First-principles data

crystal, case, theory, remark, result
amorphous In-Ga-Zn oxide (In:Ga:Zn = 1:1:4), "O atom (bonded to 1 In, 1 Ga and 2 Zn; to 1 Ga and 2 Zn without the defect; 3.33 Å from the defect) at interstitial H (charge -1; as a hydroxyl; nearest metals Zn at 2.4 Å, Ga at 2.6 Å, Zn at 2.6 Å, Ga at 2.7 Å and Zn at 2.8 Å)", LAK on r2SCAN geometries, "such values missed their lab check; a learned potential made the glass; the structure isn't a minimum in HSE06; it may ionize in a larger cell; metals trap two of the electrons, and in HSE06 such forms are almost never as stable as charge +1; includes a lasting rearrangement of the glass", C_Q (e²qQ/h) of ¹⁷O -2.74 MHz
amorphous InGaZnO4 (a-InGaZnO4), "O atom (bonded to 1 In and 3 Zn; 3.52 Å from the defect) at an O vacancy with one H 2.2 Å away (charge -1; as H on metal; the missing O was bonded to 1 In, 1 Ga and 1 Zn; the metals nearest to the vacant site are In at 1.6 Å, Ga at 1.7 Å, Zn at 2.5 Å, Zn at 2.7 Å and Ga at 3.7 Å)", LAK on r2SCAN geometries, "such values missed their lab check; a learned potential made the glass; metals trap two of the electrons, and in HSE06 such forms are almost never as stable as charge +1", C_Q (e²qQ/h) of ¹⁷O 1.27 MHz
amorphous oxide of In and Ga in the atomic ratio 1:5, "O atom (bonded to 1 In and 2 Ga at 1.84 to 2.08 Å), quenched structure 3, no defects", HSE06 on r2SCAN geometries, such values missed their lab check; a learned potential made the glass, C_Q (e²qQ/h) of ¹⁷O 4.63 MHz
amorphous In-Ga-Zn-O (In:Ga:Zn = 3:1:1), "O atom (bonded to 3 In and 1 Ga; 3.14 Å from the defect) at an O vacancy holding one H (charge -1; as H on metal; the missing O was bonded to 4 In; nearest metals In at 2.2 Å, In at 2.3 Å, In at 2.5 Å, In at 2.6 Å and Ga at 3.5 Å)", HSE06 on r2SCAN geometries, "such values missed their lab check; a learned potential made the glass; it may ionize in a larger cell; metals trap two of the electrons, and in HSE06 such forms are almost never as stable as charge +1; the sign means little, as η is near 1", C_Q (e²qQ/h) of ¹⁷O 3.16 MHz
amorphous oxide of Ga and Zn in the atomic ratio 1:1, "O atom (bonded to 2 Ga and 2 Zn; 3.91 Å from the defect) at interstitial H (charge +1; as a hydroxyl; nearest metals Zn at 2.4 Å, Zn at 2.4 Å, Zn at 2.6 Å, Ga at 2.7 Å and Zn at 2.7 Å)", LAK on r2SCAN geometries, such values missed their lab check; a learned potential made the glass; includes a lasting rearrangement of the glass, C_Q (e²qQ/h) of ¹⁷O -2.94 MHz
amorphous In-Ga-Zn-O (In:Ga:Zn = 2:1:3), "O atom (bonded to 2 In and 2 Zn; to 1 In and 3 Zn without the defect; 2.80 Å from the defect) at interstitial H (charge -1; as H on metal; nearest metals Zn at 1.7 Å, Zn at 1.7 Å, Zn at 2.6 Å, Zn at 2.7 Å and Zn at 3.0 Å)", HSE06 on r2SCAN geometries, such values missed their lab check; a learned potential made the glass; usually not the lowest form at this charge; includes a lasting rearrangement of the glass, C_Q (e²qQ/h) of ¹⁷O 1.54 MHz
amorphous In-Ga-Zn-O (In:Ga:Zn = 3:2:1), "O atom (bonded to 2 In and 2 Ga; 3.23 Å from the defect) at an O vacancy with one H 2.9 Å away (charge -1; as H on metal; the missing O was bonded to 1 In, 1 Ga and 2 Zn; the metals nearest to the vacant site are Ga at 1.7 Å, In at 1.9 Å, Zn at 2.2 Å, Zn at 2.3 Å and In at 3.6 Å)", r2SCAN, "such values missed their lab check; a learned potential made the glass; it may ionize in a larger cell; metals trap two of the electrons, and in HSE06 such forms are almost never as stable as charge +1", C_Q (e²qQ/h) of ¹⁷O 2.85 MHz; asymmetry parameter of the nuclear quadrupole interaction 0.49
amorphous oxide of In and Ga in the atomic ratio 1:1, "O atom (bonded to 1 In and 2 Ga; 3.55 Å from the defect) at an O vacancy (charge +2; the missing O was bonded to 2 In and 1 Ga; nearest metals In at 2.1 Å, In at 2.7 Å, Ga at 3.0 Å, Ga at 3.0 Å and Ga at 3.2 Å)", HSE06 on r2SCAN geometries, such values missed their lab check; a learned potential made the glass; includes a lasting rearrangement of the glass, C_Q (e²qQ/h) of ¹⁷O 5.46 MHz
amorphous oxide of Ga and Zn in the atomic ratio 5:1, "O atom (bonded to 3 Ga; 3.56 Å from the defect) at an O vacancy holding one H (charge +1; as H on metal; the missing O was bonded to 3 Ga; nearest metals Ga at 1.9 Å, Ga at 2.0 Å, Ga at 2.3 Å, Ga at 3.4 Å and Ga at 3.4 Å)", r2SCAN, such values missed their lab check; a learned potential made the glass, C_Q (e²qQ/h) of ¹⁷O 3.16 MHz; asymmetry parameter of the nuclear quadrupole interaction 0.50
amorphous oxide of In and Zn in the atomic ratio 1:2, "O atom (bonded to 4 Zn at 1.92 to 2.20 Å), quenched structure 3, no defects", r2SCAN, such values missed their lab check; a learned potential made the glass, C_Q (e²qQ/h) of ¹⁷O 2.17 MHz; asymmetry parameter of the nuclear quadrupole interaction 0.21
amorphous oxide of In and Ga in the atomic ratio 3:1, "O atom (bonded to 4 In at 2.09 to 2.33 Å), quenched structure 7, no defects", r2SCAN, such values missed their lab check; a learned potential made the glass, C_Q (e²qQ/h) of ¹⁷O -2.31 MHz; asymmetry parameter of the nuclear quadrupole interaction 0.61
amorphous oxide of In and Ga in the atomic ratio 2:1, "O atom (bonded to 1 In and 2 Ga at 1.83 to 2.15 Å) (the lower in coupling of 2 such), quenched structure 7, no defects", HSE06 on r2SCAN geometries, such values missed their lab check; a learned potential made the glass, C_Q (e²qQ/h) of ¹⁷O -3.68 MHz